rev-vdW-DF2 predicts that the dissociation of adsorbed NbI into adsorbed Nb and I on Si-terminated NbSi2(10-12) has a Nb–I distance in the transition state, breaking bond of 3.80 Å, an imaginary frequency of the transition state (magnitude, rigid slab) of 17 cm^-1, a net Bader charge on the adsorbate in the activated complex of 0.26 e and a zero-point energy correction to the forward activation energy of -0.01 eV.